Ge(111), with one H on each top Ge atom, etch step (*Ge)SiH(OH)2 + HCl(g) → *GeH + SiHCl(OH)2(g) (HCl breaking the last Si-Ge back bond), 1.25 nm² cell by r2SCAN+rVV10 → μ⊥(TS) − μ⊥(initial surface) per cell, positive toward the vacuum -0.07 e Å, Hirshfeld charge on the reacting Ge atom at the transition state 0.05 e, Hirshfeld charge on the reacting Si atom at the transition state 0.42 e, Hirshfeld charge on the reacting Cl atom at the transition state -0.21 e, Hirshfeld charge on the reacting H atom at the transition state -0.02 e, change in perpendicular dipole moment per cell from the starting surface to the end of the step (positive towards the vacuum, any evolved gas removed) 0.23 e Å
Si(100)-(2×1):H (one H per dimer atom), reaction Si-H* + PO(OMe)3 → Si-PO(OMe)2* + MeOH (ligand exchange on a hydrogen-ended surface), cell area 1.18 nm² by r2SCAN+rVV10 → change in the slab's outward dipole per supercell on going from the initial surface to the saddle point 0.74 e Å, Hirshfeld charge on the reacting Si atom in the transition state -0.06 e, Hirshfeld charge on the reacting H atom in the transition state 0.09 e, Hirshfeld charge on the reacting P atom in the transition state 0.49 e, Hirshfeld charge on the reacting O atom in the transition state -0.07 e, net change over the step in the simulation cell's out-of-plane dipole (positive outwards, initial surface to final surface, any gas-phase product removed) 0.23 e Å
amorphous SiO2 slab carrying 4.1 F atoms per nm² of surface, etch step (*O)3SiF + HCl(g) → (*O)2SiClF + *OH (HCl breaking the Si-O back bond), attack on the 1.64 Å bond of the Si with pre-reaction bonds to F (1.56 Å) and O (1.61, 1.62, 1.64 Å), in a cell of 1.45 nm² by r2SCAN+rVV10 (remark: one patch of a glass that a learned potential made; one site of one small amorphous model; the surface is metastable, as it has a lower form) → μ⊥(TS) − μ⊥(initial surface) per cell, positive toward the vacuum -0.31 e Å, change in surface-normal dipole per cell with products adsorbed vs. the pre-reaction surface (outward positive) 0.01 e Å
F-terminated Si0.5Ge0.5(100)-(2×1) with one F per dimer atom, etch step (*Si)GeF3 + *Ge-F → *Si + *Ge + GeF4(g) (GeF4 leaving, with a neighbour's F; once the site has reacted with 2 F2), at the Ge that starts bonded to F at 1.70, F at 1.76, F at 1.76, F at 2.27 and Si at 2.37 Å, whose 2.37 Å bond breaks, 1.22 nm² cell by r2SCAN+rVV10 (remark: one random arrangement of the alloy; the saddle covers only a later part of the step) → μ⊥(TS) − μ⊥(initial surface) per cell, positive toward the vacuum 0.06 e Å, Hirshfeld charge on the reacting Si atom at the transition state -0.06 e, Hirshfeld charge on the reacting F atom at the transition state -0.19 e
hydroxylated α-Al2O3(0001), with 15.3 bridging OH per nm², reaction O-H* + Pt(acac)2 → O-Pt(acac)* + Hacac (first ligand exchange), 1.37 nm² cell by r2SCAN+rVV10 → net change over the step in the simulation cell's out-of-plane dipole (positive outwards, initial surface to final surface, any gas-phase product removed) 0.19 e Å